Computed values

When Sn3S2BrCl (Cm) (in the Pb3S2BrCl lattice) is calculated with hybrid DFT (HSE06), the lowest optical phonon at the zone centre (negative if imaginary) is -55.78 cm⁻¹.

We ran DFT (r2SCAN) on Ru2Al3 (I4/mmm) (+2% strain along [100], no Poisson relaxation) and found that its lowest optical phonon at the zone centre (negative if imaginary) is 142.4 cm⁻¹.